DFT results

Task: estimate the HSEsol result for Y2CoWO6 (space group R-3).
Answer: net magnetization 0.30 μB per atom